{"formula": "GaAs: GaAs with 2 N and 1 O added, and 1 As removed, in charge state +1, structure e61f5b", "xc": "r2SCAN meta-GGA", "energy from the start [eV]": -0.56}